Crystal & Space group & System & Theory & Lowest zone-center optical phonon frequency (negative if imaginary) [cm⁻¹] \\
\hline
AlBN$_2$ & - & isolated sheet & GGA-PBEsol & 191.2 \\
Bi2SeTe2 & - & sheet & PET-OMAD-S (machine-learned potential) & 36.54 \\
ordered Hf$_{0.5}$Zr$_{0.5}$O$_2$ & #115 & at a pressure of 12 GPa & CHGNet 0.3.0 (machine-learned potential) & 125.7 \\
tungsten oxide (WO$_3$) & #221 & uniaxial [001] strain of -1.5% & GGA-PBEsol & -280.6 \\
maldonite (Au$_2$Bi) & - & at a pressure of 1 GPa & PET-OMAD-S (machine-learned potential) & 17.81 \\
InGa2As3 & Imm2 & +1% biaxial strain in the (010) plane & MACE-MPA-0 (machine-learned potential) & 60.23 \\
TeCrO6 & Pm & - & PBE+D3(BJ) & 65.61 \\
RuNi & P4/mmm & - & SevenNet-0 (machine-learned potential) & 125.7 \\